With LDA, we obtain for zinc-blende indium(III) phosphide (+2% strain applied along the [111] axis) a total energy per atom referenced to zero strain of 3.214 meV/atom and a uniaxial stress (tension positive) of 2.285 GPa.